Simulation summary

F/a-Al2O3 at 7.2 F atoms nm⁻², surface Al atom (bonded to 3 O and F, and to Cl of the adsorbate; 3.0 Å below the adsorbate-free surface's top heavy atom) beside intact adsorbed TiCl4, coverage 0.90 per nm² by r2SCAN+rVV10 (remark: one small patch, and a learned potential made the glass; the surface is metastable, as it has a lower form; partly dissociated, with a bond stretched by over 18%; a bond of the surface opens) => shortest Al–O bond length 1.76 angstrom, maximum Al–O bond length 1.84 angstrom, Al–F bond length 1.90 angstrom, d(Al–Cl_ads) 2.30 angstrom